Computed values

Calculations on MgNaSb (P4/nmm, no. 129) (uniaxial strain ∥ [110]: -2%) with PET-OMAD-S+D3(BJ) (machine-learned potential) yield an energy relative to the unstrained cell of 1.468 meV/atom and a uniaxial stress, positive in tension of -0.931 GPa.
With r2SCAN+D3(BJ), we obtain for C₁₄H₁₄N₄O₄ (P1̄, no. 2) (+3% biaxial strain parallel to (001), zero out-of-plane strain) an energy relative to the unstrained cell of 2.751 meV/atom and a mean in-plane stress, positive in tension of 1.420 GPa.
Calculations on Hg₂MgS₃ (Cc, no. 9) (uniaxial strain ∥ [010]: -2.4%) with MACE-MPA-0 (machine-learned potential) yield an energy relative to the unstrained cell of 2.259 meV/atom and a uniaxial stress, positive in tension of -1.165 GPa.
With GGA-PBEsol, we obtain for AlAs₂In₃Sb₂ (P4̄m2, no. 115) (uniaxial strain ∥ [100]: +1.2%) an energy relative to the unstrained cell of 0.625 meV/atom and a uniaxial stress, positive in tension of 0.732 GPa.
Calculations on GeSi₅ (P3m1, no. 156) (uniaxial strain ∥ [112̄0]: -1.2%) with r²SCAN yield an energy relative to the unstrained cell of 1.704 meV/atom and a uniaxial stress, positive in tension of -2.199 GPa.
With GGA-PBEsol, we obtain for BaCu₂Se₄Si (I222, no. 23) (uniaxial strain ∥ [100]: +1.6%) an energy relative to the unstrained cell of 1.159 meV/atom and a uniaxial stress, positive in tension of 0.998 GPa.
Calculations on CdMgS₂ (P3m1, no. 156) (+2% biaxial strain parallel to (101̄0), zero out-of-plane strain) with PET-OMAD-S (machine-learned potential) yield an energy relative to the unstrained cell of 7.176 meV/atom and a mean in-plane stress, positive in tension of 2.345 GPa.
With HSE, we obtain for AsTe (Fm3̄m, no. 225) ([001], [110] shear strain component = +2.4%) (remark: doubtful: the k-mesh, or the interpolation on it, may be too coarse) an energy relative to the unstrained cell of 0.297 meV/atom and a shear stress of 0.286 GPa.
With r2SCAN+D3(BJ), we obtain for mercuric oxide (P3₂21, no. 154) (uniaxial strain ∥ [112̄0]: +1%) an energy relative to the unstrained cell of 0.153 meV/atom and a uniaxial stress, positive in tension of 0.430 GPa.
Calculations on AlPo₂Tl (I4/mcm, no. 140) (+3% isotropic strain within the (001) plane) with GGA-PBEsol yield an energy relative to the unstrained cell of 7.351 meV/atom and a mean in-plane stress, positive in tension of 1.222 GPa.
With PET-OMat-S (machine-learned potential), we obtain for Ag₇F₃₁Zr₆ (R3̄, no. 148) (uniaxial strain ∥ [112̄0]: -0.5%) an energy relative to the unstrained cell of 0.077 meV/atom and a uniaxial stress, positive in tension of -0.371 GPa.
With PET-MAD-S 1.6 (machine-learned potential), we obtain for IrSn₂ (Fm3̄m, no. 225) (-0.8% isotropic strain within the (001) plane) an energy relative to the unstrained cell of 1.212 meV/atom and a mean in-plane stress, positive in tension of -1.128 GPa.
With SevenNet-l3i5 (machine-learned potential), we obtain for Ti2FeIr2PdZnGa (I212121) (-2.4% uniaxial strain along [100]) (remark: doubtful: it relaxed to a cell whose proportions differ from the given one's by over 8%) an energy relative to the unstrained cell of 1.362 meV/atom and a uniaxial stress, positive in tension of -1.470 GPa.
Calculations on NiPt₄RuSi₄ (Amm2, no. 38) (uniaxial strain ∥ [100]: +0.5%) with PET-OMat-S (machine-learned potential) yield an energy relative to the unstrained cell of 0.243 meV/atom and a uniaxial stress, positive in tension of 1.045 GPa.
Calculations on MgO₃Sn₂ (Pmn2₁, no. 31) (-1% isotropic strain within the (001) plane) with PET-OMAD-S (machine-learned potential) yield an energy relative to the unstrained cell of 0.807 meV/atom and a mean in-plane stress, positive in tension of -0.686 GPa.
Calculations on iron trigallide (P4₂/mnm, no. 136) ([100], [001] shear strain component = +2.25%) with r²SCAN yield an energy relative to the unstrained cell of 2.194 meV/atom and a shear stress of 2.015 GPa.